First-principles data

DFT-r2SCAN predicts that ScCrAs₂(112̄0) surface (space group No. 166) (7.5 Å thick film) has a net magnetization of 0.8 μB/atom.

AM05 predicts that the (100) surface of SrLaNiO4 (space group I4mm) (9.5 Å film) has a net magnetization of 0.1 μB/atom.